Simulation summary

We ran VASP (HSE06 single points, Freysoldt) on threefold-coordinated oxygen vacancy adjacent to Sc and Al in 4 nm HfO2 on 3.7 nm SiO2 and found that its E_bind is 2.02 eV, its memory window width is 2.63 V, its base-10 logarithm of the retention time t_ret in s is 6.25 and its log10 of the erase time in seconds is -3.79.